First-principles data

Task: estimate the PBEsol+SOC result for Heusler MgPd2Sb.
Answer: superconducting gap Δ 0.29 meV, relative width of the superconducting gap distribution 74 %, London penetration length 46 nm, superconducting coherence length 340 nm, electronic heat capacity coefficient renormalised by electron-phonon coupling 5.2 mJ/(K² mol of formula units) and DOS at EF summed over both spin channels 0.33 per eV per atom

Q: What does r²SCAN+SOC give for conduction electrons in apatite-type Ba10(PO4)6S?
A: The Seebeck coefficient α for a doping density of 1e+18/cm³ at 600 K is -630 uV/K, the Seebeck coefficient α for a doping density of 1e+19/cm³ at 600 K is -432 uV/K, the Seebeck coefficient α for a doping density of 1e+20/cm³ at 600 K is -238 uV/K and the Seebeck coefficient α for a doping density of 1e+21/cm³ at 600 K is -55 uV/K.

Q: What does DFT (r2SCAN) give for Sr2SnS3F2 [Pnma] (at 300 K)?
A: The phonon frequency below which 50% of the heat is carried for a grain size of 100 nm is 53 cm⁻¹ and the phonon frequency below which 90% of the heat is carried for a grain size of 100 nm is 204 cm⁻¹.

Task: estimate the DFT (r2SCAN) result for tetragonal Li2AgSn2 [I4_1/amd].
Answer: intrinsic resistivity at 300 K 16.0 μΩ-cm

Task: estimate the DFT (r2SCAN) result for monoclinic Ba3SrMg4F16 [Cm] (remark: signs depend on the cell's orientation).
Answer: piezoelectric stress coefficient e11 0.49 C/m2, piezoelectric stress coefficient e12 0.16 C/m2, piezoelectric stress coefficient e13 -1.05 C/m2, piezoelectric stress coefficient e15 0.12 C/m2, piezoelectric stress coefficient e24 0.03 C/m2 and piezoelectric stress coefficient e26 0.09 C/m2

Task: estimate the DFT (r2SCAN) result for AlB2-type scandium diboride.
Answer: NN B–B separation 1.81 angstrom and minimum scandium–boron bond distance d_min 2.53 angstrom

Q: What does r²SCAN+SOC give for hole carriers in tetragonal potassium magnesium trichloride [P4/mbm]?
A: The highest power factor normalised by the relaxation time at 300 K is 18 ×10¹⁰ W/(m K² s), the highest power factor normalised by the relaxation time at 600 K is 35 ×10¹⁰ W/(m K² s) and the highest power factor normalised by the relaxation time at 900 K is 47 ×10¹⁰ W/(m K² s).

Q: What does DFT (r2SCAN) give for BaWTeO5F2 [P21/c] (at 300 K)?
A: The median velocity of phonons carrying heat along the worst-conducting direction is 1.2 km s⁻¹ and the median τph (heat carriers, lowest-κ direction) is 5.3 ps.

Q: What does DFT (r2SCAN) give for monoclinic SrCaLaBiO6 [Pc]?
A: The La rms displacement from equilibrium along a, ⟨u_a²⟩^(1/2), at 298 K is 0.080 angstrom, the √⟨u_b²⟩ of La at 298 K is 0.076 angstrom, the 298 K rms displacement ⟨u_c²⟩^(1/2) of lanthanum atoms is 0.080 angstrom, the Bi rms displacement from equilibrium along a, ⟨u_a²⟩^(1/2), at 298 K is 0.061 angstrom, the √⟨u_b²⟩ of Bi at 298 K is 0.059 angstrom and the 298 K rms displacement ⟨u_c²⟩^(1/2) of bismuth atoms is 0.060 angstrom.

Q: What does r²SCAN+SOC give for conduction electrons in rhombohedral Mg2ZnMoO6 [R3]?
A: The highest power factor normalised by the relaxation time at 300 K is 29 ×10¹⁰ W/(m K² s), the highest power factor normalised by the relaxation time at 600 K is 30 ×10¹⁰ W/(m K² s) and the highest power factor normalised by the relaxation time at 900 K is 25 ×10¹⁰ W/(m K² s).

Q: What does DFT (r2SCAN) give for half-Heusler MgCuSb [F-43m]?
A: The phonon cut-off frequency ν_max is 273 cm⁻¹, the first moment of the normalized phonon density of states is 159 cm⁻¹, the Debye temperature θD from the average phonon frequency is 304 K, the largest phonon band gap is 44 cm⁻¹, the zero-point energy is 29.5 meV atom⁻¹ and the cV(298 K) is 0.338 kJ/(kg K).

Q: What does HSE06+SOC give for hole carriers in monoclinic lanthanum orthoniobate [P2/c]?
A: The Seebeck coefficient α for a doping density of 1e+18/cm³ at 900 K is 792 uV/K, the Seebeck coefficient α for a doping density of 1e+19/cm³ at 900 K is 594 uV/K, the Seebeck coefficient α for a doping density of 1e+20/cm³ at 900 K is 397 uV/K and the Seebeck coefficient α for a doping density of 1e+21/cm³ at 900 K is 209 uV/K.

Task: estimate the r²SCAN and r²SCAN+rVV10 result for ZnBeTe2 [Cm].
Answer: highest polar longitudinal optical phonon frequency 482 cm⁻¹

Task: estimate the r²SCAN+rVV10 result for Bi10Te3 [R-3m] (remark: without LO-TO splitting).
Answer: top zone-centre optical mode 135 cm⁻¹

Q: What does r²SCAN+U give for Zn2CoWO6 [R3]?
A: The mean on-site interatomic force constant (IFC) for Zn is 159 N/m, the mean on-site interatomic force constant (IFC) for Co is 161 N/m, the mean on-site interatomic force constant (IFC) for W is 605 N/m and the mean on-site interatomic force constant (IFC) for O is 221 N/m.

Task: estimate the DFT (r2SCAN) result for tetragonal HfTe4 [P4/mcc].
Answer: ħω_p,a 1.9 eV and c-axis plasma frequency 1.2 eV